DFT results

## adsorbate-free Cu(111) surface, ordered monolayer of the carboxylic acid C13H26O2 (R-COOH → RCOO* + ½ H2, R = dodecyl), Γ = 5.21 molecules nm⁻², 2/cell
r2SCAN+rVV10 on rev-vdW-DF2 geometries results
remark: this kind of calculation missed its lab check; such changes were mostly too negative
change in work function on coating: -1.10 eV

## alpha-phase Al2O3 with a clean exposed (0001) plane, ordered monolayer of the phosphonic acid C18H39O3P (R-PO(OH)2 → RPO3H* + H*, R = octadecyl, H* on a surface anion), Γ = 3.41 molecules nm⁻², 2/cell
optB88-vdW on rev-vdW-DF2 geometries results
remark: this kind of calculation missed its lab check; such changes were mostly too negative; protons moved, so the layer isn't quite the equation's product; includes a rearrangement of the surface
change in work function on coating (the step in the vacuum level, with no band bending): -0.06 eV

## adsorbate-free Mo(110) surface, ordered monolayer of the carboxylic acid C13H26O2 (R-COOH → RCOO* + ½ H2, R = dodecyl), Γ = 3.58 molecules nm⁻², 1/cell
rev-vdW-DF2 results
remark: this kind of calculation missed its lab check; such changes were mostly too negative; a carboxylate has bent over, and binds through its carbon too
change in work function on coating: -0.93 eV

## adsorbate-free anatase TiO2(101), ordered monolayer of the phosphonic acid C2H7O3P (R-PO(OH)2 → RPO3H* + H*, R = ethyl, H* on a surface anion), Γ = 2.58 molecules nm⁻², 1/cell
BEEF-vdW on rev-vdW-DF2 geometries results
remark: this kind of calculation missed its lab check; such changes were mostly too negative
change in work function on coating (the step in the vacuum level, with no band bending): -1.52 eV

## adsorbate-free W(110) surface, ordered monolayer of the amine C4H11N (R-NH2 → RNH2*, R = butyl), Γ = 3.54 molecules nm⁻², 1/cell
optB88-vdW on rev-vdW-DF2 geometries results
remark: this kind of calculation missed its lab check; such changes were mostly too negative; noisy by about 0.05 eV
change in work function on coating: -2.56 eV

## bare m-HfO2(001) surface, ordered monolayer of the phosphonic acid C11H25O3P (R-PO(OH)2 → RPO3H* + H*, R = undecyl, H* on a surface anion), Γ = 2.53 molecules nm⁻², 2/cell
rev-vdW-DF2 results
remark: this kind of calculation missed its lab check; such changes were mostly too negative; protons moved, so the layer isn't quite the equation's product; includes a rearrangement of the surface
change in work function on coating (the step in the vacuum level, with no band bending): -2.00 eV